DFT results

HfO2 (P21/c) (baddeleyite structure, axes a < b < c, β = 100°, in tension along [100], other stresses relaxed) was studied in r2SCAN, where its lowest phonon frequency (over a small supercell's wavevectors without the translations, negative if imaginary, at 11.2% tensile strain) equals 2.32 THz. Within r2SCAN, C_i in germanium (at the measured lattice, charge 0, Cs symmetry, local vibrational mode: the highest of 3, mainly a stretch of Ge-C) (remark: the ground state's spin is unsure) is found to have an isotope shift of the harmonic wavenumber (¹³C in place of ¹²C at the defect's C) of -26.1 cm-1. Within B2GP-PLYP-D3(BJ)//ωB97X-D3(BJ), the gas-phase dissociative ionization e⁻ + SnCl3(NHMe) → SnCl2(NHMe)⁺ + Cl + 2 e⁻ (remark: not checked against measurements) is found to have a thermochemical threshold energy at 0 K of 11.32 eV. Within r2SCAN molecular dynamics, one impact of a neutral 4 eV Xe atom on adsorbate-free Pt(111) (polar angle of incidence 45°, impact parameters of 1.08 Å and 1.87 Å with respect to two first-layer Pt atoms, surface temperature 0 K, depth counted downward from the top host atom) (remark: one trajectory, not a mean) is found to have a distance from the projectile to its nearest atom (at 161.1 fs) of 2.41 Å, a distance from the projectile to its nearest atom (at 173.1 fs) of 2.43 Å, a distance from the projectile to its nearest atom (at 245.1 fs) of 3.30 Å, a distance from the projectile to its nearest atom (at 281.1 fs) of 3.55 Å, a distance from the projectile to its nearest atom (at 317.1 fs) of 3.81 Å and a distance from the projectile to its nearest atom (at 389.1 fs) of 4.65 Å.